Simulation summary

WTiO4 in I41md, +1.6% biaxial strain in the (001) plane; MVS (remark: doubtful: the average over energy may be far from the value at the Fermi level itself, and can even change the other way); DOS within ~0.4 eV of E_F 0.483 states/eV per atom
orthorhombic NiOBr in No. 59; LDA; DOS within ~0.2 eV of E_F 0.829 states/eV per atom; largest atomic spin magnetic moment 0.000 μB
tetragonal TiNi2Si3 in No. 139; PET-OMat-S (machine-learned potential) (remark: without LO-TO splitting); highest phonon wavenumber at q = 0 (without LO–TO splitting) 480 cm^-1
orthorhombic VCo5Ga6 in No. 71; PBEsol+DMFT; calculated band gap 0.0 eV
orthorhombic VWO4 in No. 26; r2SCAN+rVV10; cell volume per atom 11 Å^3/atom
Pt3S5Se in R3, on the lattice of Mo3S5Se; rev-vdW-DF2; hole effective mass m_h* harmonically averaged over directions 1.090 m_e
tetragonal YCu2AlGa in No. 107; LDA (remark: doubtful: it includes the strain energy of another functional's geometry); heat of formation -0.4 eV atom⁻¹
rhombohedral NaLiGe2Cl6 in No. 146; LDA; electron effective mass m* 0.91 m_e